DFT results

We ran DFT (r2SCAN) on orthorhombic ZrNd2CaN4 (space group Fmm2) and found that its maximum thickness-mode coupling k_t² for longitudinal bulk acoustic waves is 15.3 %, its maximum longitudinal piezoelectric strain coefficient is 29.8 pC/N, its maximum longitudinal piezoelectric stress coefficient is 3.10 C/m², its max. clamped-film piezoelectric constant e31,f is 3.08 C/m², its piezoelectric voltage coefficient g33 along the direction of its maximum is 72.7 mV m/N and its maximum piezoelectric energy-harvesting FOM (e31,f)²/(ε_0ε_r) is 24.2 GPa. We ran DFT (r2SCAN) on In2AlN3 (space group Cmc21) and found that its maximum thickness-mode coupling k_t² for longitudinal bulk acoustic waves is 6.0 %, its maximum longitudinal piezoelectric strain coefficient is 7.35 pC/N, its maximum longitudinal piezoelectric stress coefficient is 1.38 C/m², its max. clamped-film piezoelectric constant e31,f is 1.08 C/m², its piezoelectric voltage coefficient g33 along the direction of its maximum is 60.7 mV m/N and its maximum piezoelectric energy-harvesting FOM (e31,f)²/(ε_0ε_r) is 10.2 GPa. We ran r²SCAN+rVV10, with HSE06's ε∞ on tetragonal chromium(III) tantalate (CrTaO4) (space group I41md) and found that its maximum thickness-mode coupling k_t² for longitudinal bulk acoustic waves is 0.2 %, its piezoelectric voltage coefficient g33 along the direction of its maximum is 7.0 mV m/N, its maximum piezoelectric energy-harvesting FOM (e31,f)²/(ε_0ε_r) is 0.8 GPa and its maximum thickness-shear mode (TSM) coupling k² is 0.6 %. We ran r²SCAN+U, with HSE06's ε∞ on monoclinic V4CrFe3O16 (space group C2) and found that its maximum thickness-mode coupling k_t² for longitudinal bulk acoustic waves is 0.1 %, its piezoelectric voltage coefficient g33 along the direction of its maximum is 6.0 mV m/N, its maximum piezoelectric energy-harvesting FOM (e31,f)²/(ε_0ε_r) is 0.1 GPa and its maximum thickness-shear mode (TSM) coupling k² is 0.1 %. When monoclinic SbB3O6 (space group C2) is calculated with DFT (r2SCAN), the maximum thickness-mode coupling k_t² for longitudinal bulk acoustic waves is 12.2 %, the maximum longitudinal piezoelectric strain coefficient is 15.2 pC/N, the maximum longitudinal piezoelectric stress coefficient is 0.91 C/m², the max. clamped-film piezoelectric constant e31,f is 0.59 C/m², the piezoelectric voltage coefficient g33 along the direction of its maximum is 277.2 mV m/N and the maximum piezoelectric energy-harvesting FOM (e31,f)²/(ε_0ε_r) is 3.0 GPa. We ran a symmetry test for piezoelectricity on tetragonal FeCa2O3Cl (space group P4/nmm) and found that its maximum thickness-mode coupling k_t² for longitudinal bulk acoustic waves is 0.0 %, its maximum longitudinal piezoelectric strain coefficient is 0.0 pC/N, its magnitude of the longitudinal piezoelectric coefficient d33 along c is 0.0 pC/N, its maximum longitudinal piezoelectric stress coefficient is 0.00 C/m², its max. clamped-film piezoelectric constant e31,f is 0.00 C/m² and its piezoelectric voltage coefficient g33 along the direction of its maximum is 0.0 mV m/N. When orthorhombic BiLa3Se6 (space group Cmc21) is calculated with DFT (r2SCAN), the maximum thickness-mode coupling k_t² for longitudinal bulk acoustic waves is 5.51 %, the maximum longitudinal piezoelectric strain coefficient is 13.4 pC/N, the maximum longitudinal piezoelectric stress coefficient is 1.01 C/m², the max. clamped-film piezoelectric constant e31,f is 0.43 C/m², the piezoelectric voltage coefficient g33 along the direction of its maximum is 61.0 mV m/N and the maximum piezoelectric energy-harvesting FOM (e31,f)²/(ε_0ε_r) is 1.3 GPa. We ran DFT (r2SCAN) on Mg2CdS3 (space group Cmc21) and found that its maximum thickness-mode coupling k_t² for longitudinal bulk acoustic waves is 4.3 %, its maximum longitudinal piezoelectric strain coefficient is 10.5 pC/N, its maximum longitudinal piezoelectric stress coefficient is 0.52 C/m², its max. clamped-film piezoelectric constant e31,f is 0.49 C/m², its piezoelectric voltage coefficient g33 along the direction of its maximum is 141.1 mV m/N and its maximum piezoelectric energy-harvesting FOM (e31,f)²/(ε_0ε_r) is 3.5 GPa. We ran r²SCAN+rVV10 on zinc telluride (ZnTe) and found that its maximum thickness-mode coupling k_t² for longitudinal bulk acoustic waves is 0.0 %, its maximum longitudinal piezoelectric strain coefficient is 0.94 pC/N, its maximum longitudinal piezoelectric stress coefficient is 0.06 C/m², its max. clamped-film piezoelectric constant e31,f is 0.06 C/m², its piezoelectric voltage coefficient g33 along the direction of its maximum is 10.3 mV m/N and its maximum piezoelectric energy-harvesting FOM (e31,f)²/(ε_0ε_r) is 0.0 GPa. We ran DFT (r2SCAN) on Mg2Cd3Se5 (space group I-4m2) and found that its maximum thickness-mode coupling k_t² for longitudinal bulk acoustic waves is 0.8 %, its maximum longitudinal piezoelectric strain coefficient is 4.8 pC/N, its maximum longitudinal piezoelectric stress coefficient is 0.22 C/m², its max. clamped-film piezoelectric constant e31,f is 0.21 C/m², its piezoelectric voltage coefficient g33 along the direction of its maximum is 62.0 mV m/N and its maximum piezoelectric energy-harvesting FOM (e31,f)²/(ε_0ε_r) is 0.6 GPa. We ran a symmetry test for piezoelectricity on tetragonal Ga2Mg2SrN4 (space group P4/m) and found that its maximum thickness-mode coupling k_t² for longitudinal bulk acoustic waves is 0.0 %, its maximum longitudinal piezoelectric strain coefficient is 0.0 pC/N, its magnitude of the longitudinal piezoelectric coefficient d33 along c is 0.0 pC/N, its maximum longitudinal piezoelectric stress coefficient is 0.00 C/m², its max. clamped-film piezoelectric constant e31,f is 0.00 C/m² and its piezoelectric voltage coefficient g33 along the direction of its maximum is 0.0 mV m/N. When cubic MnMg3S4 (space group P-43m) is calculated with r²SCAN, with HSE06's ε∞, the maximum thickness-mode coupling k_t² for longitudinal bulk acoustic waves is 1.7 %, the piezoelectric voltage coefficient g33 along the direction of its maximum is 86.4 mV m/N, the maximum piezoelectric energy-harvesting FOM (e31,f)²/(ε_0ε_r) is 1.4 GPa and the maximum thickness-shear mode (TSM) coupling k² is 4.1 %. We ran r²SCAN+rVV10 on cubic calcium monoselenide (CaSe) (space group F-43m) and found that its maximum thickness-mode coupling k_t² for longitudinal bulk acoustic waves is 4.3 %, its maximum longitudinal piezoelectric strain coefficient is 17.31 pC/N, its maximum longitudinal piezoelectric stress coefficient is 0.34 C/m², its max. clamped-film piezoelectric constant e31,f is 0.38 C/m², its piezoelectric voltage coefficient g33 along the direction of its maximum is 281.8 mV m/N and its maximum piezoelectric energy-harvesting FOM (e31,f)²/(ε_0ε_r) is 2.6 GPa. We ran DFT (r2SCAN) on trigonal Zn7CaO8 (space group P3m1) and found that its maximum thickness-mode coupling k_t² for longitudinal bulk acoustic waves is 10.8 %, its maximum longitudinal piezoelectric strain coefficient is 16.2 pC/N, its maximum longitudinal piezoelectric stress coefficient is 1.35 C/m², its max. clamped-film piezoelectric constant e31,f is 1.37 C/m², its piezoelectric voltage coefficient g33 along the direction of its maximum is 142.7 mV m/N and its maximum piezoelectric energy-harvesting FOM (e31,f)²/(ε_0ε_r) is 20.2 GPa. When cubic germanium oxide (GeO2) (space group I-43m) is calculated with DFT (r2SCAN), the maximum thickness-mode coupling k_t² for longitudinal bulk acoustic waves is 2.7 %, the maximum longitudinal piezoelectric strain coefficient is 6.1 pC/N, the maximum longitudinal piezoelectric stress coefficient is 0.21 C/m², the max. clamped-film piezoelectric constant e31,f is 0.18 C/m², the piezoelectric voltage coefficient g33 along the direction of its maximum is 162.7 mV m/N and the maximum piezoelectric energy-harvesting FOM (e31,f)²/(ε_0ε_r) is 0.9 GPa. When brownmillerite Fe2Sr2O5 (space group Ima2) is calculated with r²SCAN+U, with HSE06's ε∞, the maximum thickness-mode coupling k_t² for longitudinal bulk acoustic waves is 0.8 %, the piezoelectric voltage coefficient g33 along the direction of its maximum is 24.0 mV m/N, the maximum piezoelectric energy-harvesting FOM (e31,f)²/(ε_0ε_r) is 3.4 GPa and the maximum thickness-shear mode (TSM) coupling k² is 2.2 %. We ran DFT (r2SCAN) on C-type gallium metaphosphate and found that its maximum thickness-mode coupling k_t² for longitudinal bulk acoustic waves is 0.0 %, its maximum longitudinal piezoelectric strain coefficient is 0.5 pC/N, its maximum longitudinal piezoelectric stress coefficient is 0.04 C/m², its max. clamped-film piezoelectric constant e31,f is 0.05 C/m², its piezoelectric voltage coefficient g33 along the direction of its maximum is 8.7 mV m/N and its maximum piezoelectric energy-harvesting FOM (e31,f)²/(ε_0ε_r) is 0.0 GPa. When triclinic Ti2ZrO6 (space group P1) is calculated with DFT (r2SCAN), the maximum thickness-mode coupling k_t² for longitudinal bulk acoustic waves is 0.4 %, the maximum longitudinal piezoelectric strain coefficient is 3.9 pC/N, the maximum longitudinal piezoelectric stress coefficient is 0.74 C/m², the max. clamped-film piezoelectric constant e31,f is 0.59 C/m², the piezoelectric voltage coefficient g33 along the direction of its maximum is 10.6 mV m/N and the maximum piezoelectric energy-harvesting FOM (e31,f)²/(ε_0ε_r) is 0.7 GPa. When monoclinic Al5Sb3Te3 (space group Cm) is calculated with DFT (r2SCAN), the maximum thickness-mode coupling k_t² for longitudinal bulk acoustic waves is 0.2 %, the maximum longitudinal piezoelectric strain coefficient is 1.4 pC/N, the maximum longitudinal piezoelectric stress coefficient is 0.12 C/m², the max. clamped-film piezoelectric constant e31,f is 0.04 C/m², the piezoelectric voltage coefficient g33 along the direction of its maximum is 14.8 mV m/N and the maximum piezoelectric energy-harvesting FOM (e31,f)²/(ε_0ε_r) is 0.0 GPa. When orthorhombic GaMg2SbN4 (space group Pmn21) is calculated with DFT (r2SCAN), the maximum thickness-mode coupling k_t² for longitudinal bulk acoustic waves is 6.4 %, the maximum longitudinal piezoelectric strain coefficient is 7.0 pC/N, the maximum longitudinal piezoelectric stress coefficient is 1.22 C/m², the max. clamped-film piezoelectric constant e31,f is 1.05 C/m², the piezoelectric voltage coefficient g33 along the direction of its maximum is 70.4 mV m/N and the maximum piezoelectric energy-harvesting FOM (e31,f)²/(ε_0ε_r) is 11.9 GPa. We ran r²SCAN+U, with HSE06's ε∞ on MgMnCr4O8 (space group F-43m) and found that its maximum thickness-mode coupling k_t² for longitudinal bulk acoustic waves is 0.0 %, its piezoelectric voltage coefficient g33 along the direction of its maximum is 2.1 mV m/N, its maximum piezoelectric energy-harvesting FOM (e31,f)²/(ε_0ε_r) is 0.0 GPa and its maximum thickness-shear mode (TSM) coupling k² is 0.0 %. We ran DFT (r2SCAN) on Sr3CaN2Cl2 (space group Cm) and found that its maximum thickness-mode coupling k_t² for longitudinal bulk acoustic waves is 0.2 %, its maximum longitudinal piezoelectric strain coefficient is 1.9 pC/N, its maximum longitudinal piezoelectric stress coefficient is 0.14 C/m², its max. clamped-film piezoelectric constant e31,f is 0.13 C/m², its piezoelectric voltage coefficient g33 along the direction of its maximum is 14.8 mV m/N and its maximum piezoelectric energy-harvesting FOM (e31,f)²/(ε_0ε_r) is 0.1 GPa. We ran r²SCAN+rVV10, with PBEsol+U's ε∞ on orthorhombic MnCd3Te4 (space group Pmm2) and found that its maximum thickness-mode coupling k_t² for longitudinal bulk acoustic waves is 0.2 %, its piezoelectric voltage coefficient g33 along the direction of its maximum is 28.7 mV m/N, its maximum piezoelectric energy-harvesting FOM (e31,f)²/(ε_0ε_r) is 0.1 GPa and its maximum thickness-shear mode (TSM) coupling k² is 0.4 %. When monoclinic Ga3SiCN3 (space group Pm) is calculated with DFT (r2SCAN), the maximum thickness-mode coupling k_t² for longitudinal bulk acoustic waves is 1.1 %, the maximum longitudinal piezoelectric strain coefficient is 1.9 pC/N, the maximum longitudinal piezoelectric stress coefficient is 0.70 C/m², the max. clamped-film piezoelectric constant e31,f is 0.48 C/m², the piezoelectric voltage coefficient g33 along the direction of its maximum is 19.8 mV m/N and the maximum piezoelectric energy-harvesting FOM (e31,f)²/(ε_0ε_r) is 2.6 GPa.